Simulation summary

| crystal | symmetry | case | theory | remark | result |
|---|---|---|---|---|---|
| H-terminated Si(001)-(2×1) slab with both in-plane lattice constants changed by −3.0% | - | neutral In atom on Si's site, cell area 2.22 nm² | r2SCAN+rVV10 | - | change in the cell's outward dipole (with In in the sixth atomic layer, from the slab with In in the ninth atomic layer) 0.02 e Å; change in the cell's outward dipole (with In in the top atomic layer, without that site's H, from the slab with In in the ninth atomic layer) 0.14 e Å |
| β-Si3N4(0001) functionalized with NH2 at 6.0/nm² and NH at 6.0/nm² | - | band of the symmetric N-H stretch of weakly hydrogen-bonded NH2 bonded to Si (3 modes per cell) at the reacting site before the step N-H* + RuCp2 → N-Ru(C5H5)* + CpH, 1.5 nm² surface cell | r2SCAN+rVV10 | not checked against measurements | infrared intensity (per cell, field normal to the surface) 0.0 km/mol |
| hexagonal lanthana | - | B substituting for La (BLa) | DD-RSH-CAM | this charge state isn't settled | distance from the B atom to its nearest neighbour, O (charge 0) 1.38 Å; displacement of the B atom from the lattice site (charge 0) 1.38 Å; distance from the B atom to its nearest neighbour, O (charge -1) 1.37 Å; displacement of the B atom from the lattice site (charge -1) 1.34 Å; distance from the B atom to its nearest neighbour, O (charge -4) 1.32 Å; displacement of the B atom from the lattice site (charge -4) 1.70 Å |
| bulk CuO | P21/c | etch reaction CuO(s) + 2 Hacnac(g) → Cu(acnac)2(g) + H2O(g) (acnac = 4-iminopent-2-en-2-olate) | HSE06-D3(BJ)//r2SCAN+rVV10 | only r2SCAN+rVV10 has a lab check's verdict; r2SCAN+rVV10 distorts this crystal's cell | overall reaction energy per atom removed 0.09 eV |
| lone rhenium adatom on the graphene surface | - | - | PBEsol | the same calculation in r2SCAN+rVV10 missed its lab check on metal adatoms; functionals disagree on its spin | adsorption energy from the free atom (negative if bound) -0.761 eV |
| Cu (copper) | Fm-3m | Co solute atom at the (100) surface, surface: vicinal (9 -1 1) (no reconstruction), step-edge direction: [011], terrace width: 11.4 Å, coverage: 1 Co per 7.6 Å of step, Co site: terrace adatom | PBEsol | converged only to about 0.04 eV | change in the work function from the clean surface's -0.22 eV |
| α-In2Se3-like In2S3 homobilayer in AcBbA BcCaB registry (bottom layer tetrahedral side up, top layer tetrahedral side down) | - | out-of-plane pressure of 1 GPa, stacking labeled bottom to top, anions in uppercase | rev-vdW-DF2 | not checked against measurements; a layer's own planes slip at some shifts, so it may keep its form only by symmetry | interlayer spacing between the facing atomic planes 2.784 Å; electrostatic potential step (vacuum above minus below) 13.1 mV; interlayer shear mode of rigid layers 18.5 cm-1; interlayer breathing mode of rigid layers 32.1 cm-1; mean electrostatic potential at the upper layer's atoms minus the lower's 13.1 mV |
| amorphous In-Zn oxide (In:Zn = 2:1) | - | O atom (bonded to 4 In at 2.13 to 2.40 Å), defect-free, quenched sample 7 | LAK on r2SCAN geometries | such values missed their lab check; a learned potential made the glass | quadrupole coupling C_Q of ¹⁷O 2.00 MHz |
| reaction cyclo[C(CC)CCHCHCH]* → CCHCHCHCCC* on Al/Ru-terminated RuAl(110) | - | - | rev-vdW-DF2 | - | C-C distance in the transition state (breaking bond) 2.06 Å; magnitude of the transition state's imaginary frequency (rigid slab) 236 cm-1; net Bader charge on the adsorbate in the transition state -1.92 e; zero-point correction to the forward barrier -0.13 eV |
| interstitial O near the SiO2/Si0.5Ge0.5(001) interface, with the Si0.5Ge0.5 strained to Si | - | 0.4 Å into the Si0.5Ge0.5 from interface 1, bonded to 1 Ge + 1 Si at charge 0 | HSE06 | one site in one model | net spin moment (charge state 0) 0.00 μB; length of the O atom's shortest bond, to Si (charge state 0) 1.598 Å; intrinsic atomic orbital (IAO) charge of the O atom (charge state 0) -0.89 e |
| amorphous Ga-Zn oxide (Ga:Zn = 1:1) | - | O atom (bonded to 2 Ga and 2 Zn; 3.94 Å from the defect) at interstitial H (charge -1; as a hydroxyl; nearest metals Zn at 2.2 Å, Zn at 2.5 Å, Ga at 2.7 Å, Ga at 2.8 Å and Ga at 3.0 Å) | r²SCAN | such values missed their lab check; a learned potential made the glass; metals trap two of the electrons; the sign means little, as η is near 1 | quadrupole coupling C_Q of ¹⁷O -2.44 MHz; field-gradient asymmetry η 0.97 |
| Ge(100)-(2×1), with one SH and one H on each dimer, and every SH on the same side of the row | - | etch step (*Ge)2(*GeH)Ge(SH) + HF(g) + HF(g) → (*Ge)(*GeH)GeF(SH) + *GeH + HF(g) (HF breaking the Ge-Ge back bond, with a second HF as the proton's relay), at a site where one Ge atom starts bonded to S at 2.26, Ge at 2.45, Ge at 2.46, Ge at 2.50 Å, 1.28 nm² cell | r2SCAN+rVV10 | this method missed its lab check on barriers | activation barrier (from the adsorbed state) 1.50 eV; transition-state energy (relative to the separated reactants) 0.46 eV; reverse barrier (from the adsorbed products) 0.55 eV |
| amorphous indium gallium zinc oxide with an atomic ratio of In:Ga:Zn = 4:1:1 | - | In atom (bonded to 5 O; to 6 O without the defect; 2.50 Å from the defect) at an O vacancy (charge +2; the missing O was bonded to 2 In, 1 Ga and 1 Zn; nearest metals Zn at 2.2 Å, Ga at 2.3 Å, In at 2.5 Å, In at 2.5 Å and Ga at 3.2 Å) | HSE06 on r2SCAN geometries | such values missed their lab check, which had only other elements; a learned potential made the glass; includes a lasting rearrangement of the glass | quadrupole coupling C_Q of ¹¹⁵In 185 MHz |
| amorphous HfO2 capacitor with Ti3AlC(001) electrodes | - | interstitial O (1.8 Å into the amorphous HfO2 from the electrode's outer plane; nearest its centre are O at 0.0 Å, Al at 1.8 Å and Hf at 2.0 Å) in a stack | PBEsol on r2SCAN geometries | atoms' shifts narrowly missed their lab check; one small model of the interface; the stack's own moments are left out | initial-state Al 2p binding-energy shift caused by the defect (one atom 1.8 Å from the defect's centre) 0.42 eV; initial-state Hf 4f binding-energy shift caused by the defect (one atom 2.0 Å from the defect's centre) 0.06 eV; initial-state Hf 4f binding-energy shift caused by the defect (one atom 2.1 Å from the defect's centre) -0.06 eV; initial-state O 1s binding-energy shift caused by the defect (mean over 2 atoms 2.7 Å from the defect's centre, the lower in value of 2 sorts there) -0.17 eV; initial-state O 1s binding-energy shift caused by the defect (one atom 2.7 Å from the defect's centre, the higher in value of 2 sorts there) -0.03 eV; initial-state O 1s binding-energy shift caused by the defect (one atom 2.8 Å from the defect's centre) -0.09 eV |
| elementary step MoO2I2* → MoO2I* + I* on Al-covered Mo(110) with 14.3 preadsorbed Al atoms per nm² | - | supercell area of 1.12 nm² | rev-vdW-DF2 | this method missed its lab check on clean surfaces' barriers | energy of the transition state relative to the gas-phase reactant -3.75 eV; energy of the transition state less that on the clean surface, both relative to the gas 2.18 eV |
| the reaction Ti(N(CH3)2)2Cl2* → Ti(N(CH3)2)Cl2* + N(CH3)2* on Si-terminated C54-TiSi2(111) precovered with 5.1 I per nm² | - | 1.36 nm² cell | r2SCAN+rVV10//rev-vdW-DF2 | the same calculation in rev-vdW-DF2 missed its lab check on clean surfaces' barriers; the surface itself rearranges; only an estimate, as no saddle converged; it binds differently on the clean surface | energy of the transition state less that on the clean surface, both relative to the gas 1.72 eV |